Calculated properties

Formula, System, Theory, Remark, "Core-level Ir 4f7/2 binding energy (from the Fermi level, calibrated to one measured line) [eV]", Core-level Ir 4f7/2 binding-energy shift (relative to the substrate's own line) [eV]
"Ir(111)-(2×2)-O (θ = 1/4, fcc sites)", "surface Ir atom (bonded to 9 Ir, and to Cl of the adsorbate; 1.2 Å below the adsorbate-free surface's top heavy atom) beside intact adsorbed AlMeCl2, at a coverage of 0.98/nm²", PBEsol ΔSCF on r2SCAN+rVV10 geometries, "its lab check passed, but had no case like this; at best metastable, as a reacted form is lower", 60.47, -0.34